{"compound": "NiPdSn8", "space_group": "#21", "method": "r²SCAN", "mean distance from Ni to its 8 nearest neighbours [Å]": 2.712}
{"compound": "(10-10)-oriented YZrP2 surface", "space_group": "#166", "system": "7.7 Å film", "method": "PBEsol", "surface energy [J/m2]": 2.09}
{"compound": "LiTlCl4", "space_group": "#12", "system": "two-dimensional crystal, 2 layers", "method": "HISS", "electron affinity [eV]": 5.39}
{"compound": "Al4S4TeSe", "space_group": "#8", "method": "r²SCAN+D3(BJ)", "density [g/cm³]": 3.270, "mean distance to the nearest neighbour [Å]": 2.315, "lattice constant b [Å]": 3.612, "lattice constant c [Å]": 6.060, "β of the conventional cell [°]": 94.19, "mean distance from Se to its 4 nearest neighbours [Å]": 2.694}
{"compound": "ZrInTe", "space_group": "P4/nmm", "system": "Se substituting for Te, 1 in 8", "method": "PBEsol", "substitution energy [eV]": -0.37}
{"compound": "Rb7KH2Cl2Br4", "space_group": "Cm", "method": "PET-OMat-S (machine-learned potential)", "energy of formation [eV/atom]": -1.48}
{"compound": "TiMo3Se7Te", "space_group": "#1", "system": "chlorine substituting for selenium (Cl_Se) (site 3 of 7), 1 in 14", "method": "r²SCAN+D3(BJ)", "substitution energy [eV]": 0.01}
{"compound": "Ag2GeSTe2", "space_group": "Cm", "system": "Hg substituting for Ag, 1 in 12", "method": "r²SCAN", "lattice constant a [Å]": 7.368, "lattice constant b [Å]": 13.13, "lattice constant c [Å]": 7.004, "mean distance from the doped site to its 4 nearest neighbours [Å]": 2.790, "change in volume per atom [%]": 0.903}
{"compound": "CaMgLaAg", "space_group": "#99", "system": "neutral lanthanum vacancy (V_La), 32-atom cell", "method": "LDA", "density of states within about 0.4 eV of the Fermi level [states/eV per atom]": 0.860}
{"compound": "In6GaP4As3", "space_group": "#8", "system": "germanium substituting for arsenic (Ge_As) (next to 4 In), 1 in 9", "method": "r²SCAN", "lattice constant a [Å]": 7.249, "lattice constant b [Å]": 4.184, "lattice constant c [Å]": 24.22, "mean distance from the doped site to its 4 nearest neighbours [Å]": 2.594, "change in volume per atom [%]": 0.043}
{"compound": "Sc2Ga3AlN6", "space_group": "#10", "system": "neutral gallium vacancy (V_Ga) (site 2 of 2), 24-atom cell", "method": "PBEsol", "remark": "doubtful: it relaxed to a cell whose proportions differ from the given one's by over 8%", "net spin moment of the cell [μB]": 2.277, "largest spin moment on one atom [μB]": 0.234}
{"compound": "Pd2AgSe4", "space_group": "#227", "system": "neutral selenium vacancy (V_Se), 56-atom cell, from the pure elements", "method": "PBEsol", "remark": "doubtful", "defect formation energy [eV]": 1.51}
{"compound": "PtPd6Au", "space_group": "#123", "system": "iridium substituting for platinum (Ir_Pt), 1 in 4", "method": "r²SCAN", "lattice constant a [Å]": 3.949, "lattice constant c [Å]": 7.812, "mean distance from the doped site to its 12 nearest neighbours [Å]": 2.743, "change in volume per atom [%]": -0.260}
{"compound": "(100)-oriented CaBe2Ge2-type TbIr2Si2 surface", "system": "6.1 Å film", "method": "HSE06", "density of states within about 0.2 eV of the Fermi level [states/eV per atom]": 0.293, "spin polarisation near the Fermi level [%]": 16.68, "largest spin moment on one atom [μB]": 5.969}
{"compound": "CdHg3S2Se2", "space_group": "Amm2", "method": "PBEsol", "volume [Å³/atom]": 27.0}
{"compound": "CoSeBr", "space_group": "#12", "system": "two-dimensional crystal, 4 layers", "method": "rVV10", "ionization energy [eV]": 5.42}